Simulation summary

| compound | symmetry | system | method | remark | electron mobility (μe) in the PD [cm² V⁻¹ s⁻¹] | photodiode hole mobility μh [cm² V⁻¹ s⁻¹] |
|---|---|---|---|---|---|---|
| GeO2 (germanium dioxide) | Pa-3 | - | AMSET (on r2SCAN's bands) | - | 583.0 | 10.1 |
| β-lithium stannate | - | - | AMSET (on r2SCAN's bands) | - | 59.4 | 4.2 |
| Na2 O6 Si2 Zn1 | Fdd2 | - | AMSET (on r2SCAN's bands) | - | 29.6 | 0.3 |
| Bi2 Pb1 Se4 | R-3m | wavelength: 780, thickness: 2500, diameter: 30, bias: 5, gap: HSE06, bands: semilocal, permittivity: 33.3 | AMSET (on r2SCAN's bands) | with an input set by hand | 491.9 | 134.1 |
| Cs2 Se3 | Cmc2_1 | wavelength: 670, thickness: 2000, diameter: 20, bias: 3, gap: HSE06, bands: semilocal, shift: 0.5 | AMSET (on r2SCAN's bands) | with an input set by hand | 16.3 | 0.9 |
| CaSnO3 (calcium stannate) | R-3 | - | AMSET (on r2SCAN's bands) | - | 116.4 | 4.6 |
| AuScO2 | R-3m | - | AMSET (on r2SCAN's bands) | - | 149.3 | 112.0 |
| As16S17 | P1 | - | AMSET (on r2SCAN's bands) | - | 12.0 | 11.1 |
| Cd1 Na4 O3 | Cc | - | AMSET (on r2SCAN's bands) | - | 46.0 | 0.9 |
| Hf1 N6 Sr7 | Pbcn | - | AMSET (on r2SCAN's bands) | - | 53.6 | 0.7 |
| Ba2 Hf1 O4 | I4/mmm | - | AMSET (on r2SCAN's bands) | - | 38.7 | 5.2 |
| As1 Ba4 Bi1 O1 | I4mm | - | AMSET (on HSE06's bands) | - | 61.9 | 60.6 |
| BaSr2O3 | P-3m1 | - | AMSET (on r2SCAN's bands) | - | 30.2 | 4.4 |
| Sb2Se3 (antimony selenide) | P2_1/c | - | AMSET (on r2SCAN's bands) | - | 52.4 | 36.9 |
| Ca2 S5 Sb2 | P2_1/c | - | AMSET (on r2SCAN's bands) | - | 38.9 | 38.5 |
| GeTe2 (germanium ditelluride) | P2_1/c | - | AMSET (on r2SCAN's bands) | - | 20.7 | 36.6 |